Computed values

Pd2NiTe2 in Ibam, (010) surface, 11.3 Å film by hybrid DFT (HSE06) → density of states within about 0.2 eV of the Fermi level 0.382 states/eV per atom